We ran HSE on TiBa2O4 (space group Fmm2) and found that its calculated direct band gap is 3.82 eV. When N3I (space group P2_1/m) is calculated with r²SCAN, the average volume per atom is 23.3 Å^3/atom. We ran HSE on AlPO4 (space group I-4) and found that its calculated band gap Eg is 7.65 eV. Measurements on AlPO4 (phase not stated) find an optical gap of 8.1 eV. When CrBa3O5 (space group I4/mcm) is calculated with GGA-PBE, the average volume per atom is 17.6 Å^3/atom.